Calculated properties

[r2SCAN meta-GGA] a-InGaZnO (In:Ga:Zn = 2:3:1), O atom (of those within 4 Å) whose 1s level changes most at an O vacancy (charge 0) (remark: such values missed their lab check; a learned potential made the glass; some sites may ionize in a larger cell; some sites include a lasting rearrangement of the glass): size of the quadrupole coupling C_Q of ¹⁷O (mean over the 3 sites where it's bonded to 3 In and 1 Zn) = 2.56 MHz, size of the quadrupole coupling C_Q of ¹⁷O (mean over the 5 sites where it's bonded to 1 In and 2 Ga) = 5.10 MHz, size of the quadrupole coupling C_Q of ¹⁷O (mean over the 4 sites where it's bonded to 1 In, 1 Ga and 1 Zn) = 4.06 MHz
[LAK on r2SCAN geometries] a-InGaZnO (In:Ga:Zn = 3:1:1), O atom (of those within 4 Å) whose 1s level changes most at an O vacancy (charge +2) (remark: such values missed their lab check; a learned potential made the glass; some sites aren't minima in HSE06; some sites include a lasting rearrangement of the glass): size of the quadrupole coupling C_Q of ¹⁷O (mean over 34 sites) = 3.34 MHz, size of the quadrupole coupling C_Q of ¹⁷O (lowest of 34 sites) = 1.12 MHz, size of the quadrupole coupling C_Q of ¹⁷O (highest of 34 sites) = 6.33 MHz, scatter (1σ) of the size of the quadrupole coupling C_Q of ¹⁷O (over 34 sites) = 1.32 MHz, size of the quadrupole coupling C_Q of ¹⁷O (mean over the 5 sites where it's bonded to 2 In, 1 Ga and 1 Zn) = 2.82 MHz
[r2SCAN meta-GGA] amorphous InGaZnO4 (cooled at 270 K/ps), hydroxyl's O at interstitial H (charge +1) (remark: such values missed their lab check; a learned potential made the glass; some sites include a lasting rearrangement of the glass): size of the quadrupole coupling C_Q of ¹⁷O (mean over 36 sites) = 5.56 MHz, size of the quadrupole coupling C_Q of ¹⁷O (lowest of 36 sites) = 2.76 MHz, size of the quadrupole coupling C_Q of ¹⁷O (highest of 36 sites) = 7.03 MHz, scatter (1σ) of the size of the quadrupole coupling C_Q of ¹⁷O (over 36 sites) = 0.95 MHz, size of the quadrupole coupling C_Q of ¹⁷O (mean over the 7 sites where it's bonded to 2 In and 1 Zn) = 5.39 MHz
[r2SCAN meta-GGA] amorphous Ga-Zn oxide (Ga:Zn = 2:1), O atom (of those within 4 Å) whose 1s level changes most at an O vacancy holding one H (charge +1) (remark: such values missed their lab check; a learned potential made the glass; some sites include a lasting rearrangement of the glass): size of the quadrupole coupling C_Q of ¹⁷O (mean over the 8 sites where it's bonded to 3 Ga) = 5.69 MHz, size of the quadrupole coupling C_Q of ¹⁷O (mean over the 4 sites where it's bonded to 1 Ga and 2 Zn) = 5.04 MHz